Computed values

monoclinic ZrO2 in P21/c, Hf on Zr's site next to interstitial O, charge -1, spin 1/2, about C1 symmetry, nucleus: O with 1 Hf at 2.05 Å and 2 Zr at 2.07 to 2.12 Å, 4.48 Å from the atom with the most spin by r²SCAN on HSE06 geometries (remark: this charge is never the stable one) => ¹⁷O quadrupole coupling constant -0.71 MHz, Voronoi atomic spin population ρ 0.022 electrons
baddeleyite-type HfO2, complex formed by a Sn dopant on a Hf site and a Li interstitial defect, charge 0, spin 1/2, about C1 symmetry, nucleus: O with 2 Hf at 2.03 to 2.13 Å, 1 Sn at 2.14 Å and 1 Li at 2.22 Å, 2.14 Å from the atom with the most spin by DD-PBE0 on HSE06 geometries (remark: this charge is never the stable one; the sign means little, as η is near 1) => ¹⁷O quadrupole coupling constant 1.87 MHz